Computed values

Compound  Symmetry  System  Method  Remark  Result
CH3CCHC(CH2)O surface species on a NiAl(100) slab with aluminum termination  -  -  RPBE//rev-vdW-DF2  the same calculation in rev-vdW-DF2 missed its lab check  ΔE_form with CH4, H2O and H2 gases as the energy reference 4.84 eV
OH on Al/Rh-terminated RhAl(110) with 8.9 preadsorbed O atoms/nm²  -  lateral cell area: 1.01 nm²  RPBE//rev-vdW-DF2  the same calculation in rev-vdW-DF2 missed its lab check on clean surfaces; the surface itself rearranges; may include a further rebuilding of the surface  formation energy ΔE_f with respect to gaseous H2O and H2 -0.63 eV; E_ads − E_ads(clean surface), positive if weaker -0.45 eV
CH2* on CH3-precovered Ni-terminated δ-Ni2Si(100) (cell axes ordered b < a < c, 7.6 CH3 per nm²)  -  lateral cell area: 1.05 nm²  optB88-vdW//rev-vdW-DF2  the same calculation in rev-vdW-DF2 missed its lab check on clean surfaces; the search may have missed a lower arrangement of the layer  formation energy ΔE_f with respect to gaseous CH4 and H2 1.86 eV; E_ads − E_ads(clean surface), positive if weaker 0.85 eV
atomic O adsorbed on Al/Cu-terminated η2-CuAl(001) (axes b < c < a)  -  -  RPBE//rev-vdW-DF2  the same calculation in rev-vdW-DF2 missed its lab check  formation energy ΔE_f with respect to gaseous H2O and H2 -0.94 eV
NbN  P-6m2  neutral N vacancy  PBEsol on r²SCAN geometries  not checked against measurements  formation energy relative to N2 4.63 eV
O monovacancy near the interface of ZnO(11-20) capped with amorphous Al2O3  -  3-coordinate site (bonded to Al) in a-Al2O3, 4.2 Å away from interface 1, electron chemical potential at the ZnO VBM, O2 molecules as reservoir  DFT-r2SCAN  one site in one model; not checked against measurements  E_form(q = 0) 6.80 eV
CF3CCHC(CF2)O adsorbed on Al/Cu-terminated θ-CuAl2 (101) slab  -  -  RPBE//rev-vdW-DF2  the same calculation in rev-vdW-DF2 missed its lab check  ΔE_f [H2O(g)/CH4(g)/HF(g)/H2(g) reference] 10.97 eV
HfCp2(NH)Cl2 adsorbed on Hf/N-terminated HfN(100)  -  -  RPBE//rev-vdW-DF2  the same calculation in rev-vdW-DF2 missed its lab check  formation energy referenced to solid Hf and gas-phase CH4, HCl, NH3 and H2 7.24 eV
HCO* on I-precovered Mo(110), 5.3 I nm⁻²  -  lateral cell area: 1.12 nm²  RPBE//rev-vdW-DF2  the same calculation in rev-vdW-DF2 missed its lab check on clean surfaces  ΔE_form with CH4, H2O and H2 gases as the energy reference 1.85 eV; E_ads − E_ads(clean surface), positive if weaker 0.89 eV
near-interface H_i at the GaAs(001)/pseudomorphic Al0.25Ga0.75As interface  -  2.8 Å into the Al0.25Ga0.75As from interface 1, bonded to 1 As + 1 Ga at charge +1, bonded to 1 Al at charge -1, Fermi level at the VBM of GaAs, against H2 molecules  HISS  one site in one model; not checked against measurements  E_form(q = 0) 2.06 eV; E_form(q = -1) 2.41 eV
interstitial O in amorphous InGaZnO4  -  at a site where it rests at charge 0 as a peroxide ion, with O bonded to Ga at 2.04 Å, Zn at 2.16 Å, In at 2.27 Å, and O bonded to Ga at 2.06 Å, Ga at 2.15 Å, In at 2.42 Å, Fermi level at the conduction band minimum, against ½O2  DFT-HSE06  a learned potential made the glass; not checked against measurements, and a related check on crystals missed; one site in one model; includes a lasting rearrangement of the glass  E_form, charge state -2 -1.17 eV
interstitial H near the interface of SiO2 on the polar faces of 4H-SiC (model 3)  -  1.4 Å into the amorphous SiO2 from interface 1, the Si face, (0001), of 4H-SiC against SiO2, bonded to 1 C at charge +1, bonded to 1 C at charge -1, Fermi level at the VBM of 4H-SiC, against H2 molecules  DFT-HSE06  one site in one model; not checked against measurements  E_form(q = -1) 2.52 eV
cyclo-C(CH2O)CHCHCHCH adsorption structure on Ir(100)  -  -  optB88-vdW//rev-vdW-DF2  the same calculation in rev-vdW-DF2 missed its lab check  ΔE_form with H2O, CH4 and H2 gases as the energy reference 4.13 eV
H atom adsorbed on Rh(111) precovered with 2.5 methylcyclopentadienyl (MeCp) groups per nm²  -  lateral cell area: 1.57 nm²  r²SCAN+rVV10//rev-vdW-DF2  the same calculation in rev-vdW-DF2 missed its lab check on clean surfaces; the slab's lower magnetic state isn't used  E_f [reference species: H2(g)] -0.52 eV
interstitial O in the Si4O5N2/Si(001) interface region  -  interface 1, 0.1 Å deep in a-Si4O5N2, charge 0 with 2 Si neighbours, charge -2 with 2 Si neighbours, Fermi energy at the silicon valence-band top, O2-molecule reservoir  DFT-HSE06  one site in one model; its rebonding leaves an atom further out short of a bond; not checked against measurements  E_form(q = -1) 0.07 eV; E_form(q = -2) 0.75 eV
interstitial F in amorphous In-Ga-Zn oxide (In:Ga:Zn = 10:1:1)  -  at a site where it rests at charge -1 as a fluoride ion, with F bonded to In at 2.04 Å, In at 2.08 Å, Fermi level at the conduction band minimum, against ½F2  HSE06 (relaxed in HSE06)  a learned potential made the glass; not checked against measurements; one site in one model  E_form, charge state -1 -2.98 eV
SiH3SiH2SiH2 on Si-terminated tetragonal WSi2(112) with 4.8 CH3 nm⁻² preadsorbed  -  lateral cell area: 1.24 nm²  RPBE//rev-vdW-DF2  the same calculation in rev-vdW-DF2 missed its lab check on clean surfaces  formation energy ΔE_f with respect to gaseous SiH4 and H2 1.56 eV; E_ads − E_ads(clean surface), positive if weaker 1.79 eV
adsorbed RuO3(OH) on Al/Ru-terminated RuAl(110)  -  -  r²SCAN+rVV10//rev-vdW-DF2  the same calculation in rev-vdW-DF2 missed its lab check; the slab's lower magnetic state isn't used  formation energy, ΔE_form, using solid Ru, H2O gas and H2 gas as references 0.11 eV
H_O in a-InGaSnZnO (In:Ga:Sn:Zn = 2:1:1:2)  -  averaged over sites, Fermi level at E_C, chemical potentials from ½O2 and ½H2  DD-PBE0  a learned potential made the glass; not checked against measurements; some of its traps are shallow in r2SCAN, and may ionise in a larger cell; at some sites another trap is over 1 eV lower  E_form, charge state -1 4.27 eV
Si vacancy near the interface in a HfO2/SiO2/Si(110) stack  -  2.7 Å into the Si from interface 4, the lower (110) face of Si against SiO2, at a site bonded to 4 Si, Fermi level at the VBM of Si, against Si  HISS  one site in one model; a nearby site is lower; a lower state of another sort isn't counted; not converged with the cell's size; not checked against measurements  E_form(q = +2) 2.94 eV; E_form(q = +1) 2.99 eV
P vacancy (V_P) near the heterojunction of pseudomorphic In0.5Ga0.5P with GaAs(001)  -  3.5 Å into the In0.5Ga0.5P from interface 1, at a site bonded to 2 Ga + 2 In, Fermi level at the VBM of GaAs, against black P  HISS  one site in one model; includes a wider rearrangement of the stack; not checked against measurements  E_form(q = -2) 6.15 eV
interstitial H near the Al2O3/In0.5Ga0.5As(110) interface  -  0.3 Å into the amorphous Al2O3 from interface 2, the lower (110) face of In0.5Ga0.5As against Al2O3, bonded to 1 As at charge +1, bonded to 1 Al + 1 Ga at charge -1, Fermi level at the VBM of In0.5Ga0.5As, against H2 molecules  DFT-r2SCAN  one site in one model; not checked against measurements  E_form(q = +1) -0.20 eV
N_O centre near the interface of Al2O3-capped Al0.25Ga0.75N(0001)  -  2.8 Å into the amorphous Al2O3 from interface 1, the Ga face, (0001), of Al0.25Ga0.75N against Al2O3, at a site bonded to 4 Al, Fermi level at the VBM of Al0.25Ga0.75N, against N2 molecules and O2 molecules  DFT-r2SCAN  one site in one model; not checked against measurements  E_form(q = +3) 4.04 eV; E_form(q = +2) 3.96 eV; E_form(q = 0) 5.62 eV; E_form(q = -1) 5.98 eV
adsorbed CH3N(CH2)CH2CH2N(CH3)CH3 on Co/Si-terminated CoSi2(110)  -  -  optB88-vdW//rev-vdW-DF2  the same calculation in rev-vdW-DF2 missed its lab check  ΔE_form with CH4, NH3 and H2 gases as the energy reference 4.35 eV
hydrogen interstitial (H_i) in the vicinity of the monolayer WS2/a-HfO2 interface  -  5.6 Å into the amorphous HfO2 from interface 2, bonded to 1 O at charge +1, bonded to 3 Hf at charge -1, Fermi level at the VBM of monolayer WS2, against H2 molecules  HSE06+D3(BJ)  one site in one model; the H stays a proton, with its electrons on the stack's own atoms; not checked against measurements  E_form(q = 0) 2.32 eV
interstitial H in the Si2N2O/Si(001) interface region  -  0.4 Å into the amorphous Si2N2O from interface 2, bonded to 1 N at charge +1, bonded to 1 N at charge -1, Fermi level at the VBM of Si, against H2 molecules  DFT-r2SCAN  one site in one model; the H stays a proton, with its electrons on the stack's own atoms; not checked against measurements  E_form(q = 0) 0.63 eV; E_form(q = -1) 1.30 eV
Hf on Zn's site near the interface of amorphous HfO2 on amorphous InGaZn4O7  -  0.2 Å into the amorphous HfO2 from interface 1, at a site bonded to 4 O, Fermi level at the VBM of amorphous InGaZn4O7, against hcp Hf and hcp Zn  DFT-r2SCAN  one site in one model; not checked against measurements  E_form(q = +2) -8.48 eV
germanium monovacancy near the interface of SiO2 with the (001) face of germanium  -  in Ge, 3.4 Å from interface 1, site coordinated by 4 Ge, E_F at the Ge VBM, chemical potential referenced to Ge  DFT-r2SCAN  one site in one model; not checked against measurements  E_form(q = -4) 4.27 eV
Al(CH3CH(CH2)CH3)3F on D023-ZrAl3(110), Al-terminated  -  -  r²SCAN+rVV10//rev-vdW-DF2  the same calculation in rev-vdW-DF2 missed its lab check  formation energy ΔE_f with respect to solid aluminum and gaseous CH4, HF and H2 5.11 eV
interstitial fluorine in amorphous indium gallium zinc oxide (In:Ga:Zn = 1:2:1)  -  site where it relaxes to a fluoride ion in the -1 charge state, F coordinated to Ga (1.87 Å) and In (2.18 Å), Fermi level at the CBM, relative to ½F2  DD-PBE0  a learned potential made the glass; not checked against measurements; one site in one model; may include the glass's own relaxation; includes a lasting rearrangement of the glass  E_form, charge state -1 -4.47 eV
interstitial oxygen in amorphous indium gallium zinc oxide (In:Ga:Zn = 1:1:2)  -  site hosting a peroxide anion at net defect charge 0, cation–O distances 1.93 Å (Ga) and 2.04 Å (Zn) for one atom, 1.89 Å (Ga) and 1.97 Å (Zn) for the other, electron chemical potential at the CBM, ½O2 reference state  DFT-HSE06  a learned potential made the glass; not checked against measurements, and a related check on crystals missed; a single hole may be bound too weakly; one site in one model  E_form, charge state -1 -0.12 eV
interstitial H near the interface of orthorhombic Hf0.5Zr0.5O2(100) on amorphous SiO2  -  6.2 Å into the orthorhombic Hf0.5Zr0.5O2 from interface 2, bonded to 1 O at charge +1, bonded to 1 Hf + 1 Zr at charge -1, Fermi level at the VBM of orthorhombic Hf0.5Zr0.5O2, against H2 molecules  HISS  one site in one model; its depth differs with its charge; not checked against measurements  E_form(q = +1) -3.39 eV